hcp scandium(0001) slab, 10.2 Å thick film
functional: DFT-PBEsol
density of states within about 0.2 eV of the Fermi level: 2.672 states/eV per atom